Q: What does HISS give for layered antiperovskite Na<sub>4</sub>OI<sub>2</sub>?
A: The computed band gap is 4.33 eV.

Q: What does r2SCAN+D3(BJ)-ATM give for the tetragonal Mg<sub>2</sub>RhAu (110) surface in No. 123 (9.1 Å film)?
A: The computed band gap is 0.00 eV.